DFT results

YGaH$_{6}$ in No. 166 by PET-OMAD-S (machine-learned potential) -> lowest ω$_{opt}$(Γ) (< 0 if imaginary) -91.79 cm-1
Cs$_{2}$SrCaI$_{2}$Br$_{4}$ in No. 139 by r²SCAN -> lowest ω$_{opt}$(Γ) (< 0 if imaginary) -30.61 cm-1
AuAlSSe in Pm, on the lattice of InAlSSe by r²SCAN+D3(BJ) (remark: doubtful: a control may not isolate what it is meant to, or may not be quite as described) -> lowest ω$_{opt}$(Γ) (< 0 if imaginary) 14.34 cm-1
Cs$_{2}$ZnF$_{5}$ in No. 123, -1% biaxial strain parallel to (001) by r²SCAN -> lowest ω$_{opt}$(Γ) (< 0 if imaginary) 57.05 cm-1
Ca$_{2}$PtSn in No. 123 by PET-OMAD-S (machine-learned potential) -> lowest ω$_{opt}$(Γ) (< 0 if imaginary) 68.81 cm-1
ilmenite LiNbO$_{3}$, (11$\bar{2}$0) plane strained biaxially by +2%, remaining dimensions unchanged by HSE06 -> lowest ω$_{opt}$(Γ) (< 0 if imaginary) 85.96 cm-1
InAl3P3Sb in Amm2 by GFN1-xTB (tight binding) -> lowest ω$_{opt}$(Γ) (< 0 if imaginary) -79.12 cm-1
InGa$_{5}$As$_{6}$ in No. 156 by PBEsol -> lowest ω$_{opt}$(Γ) (< 0 if imaginary) 33.22 cm-1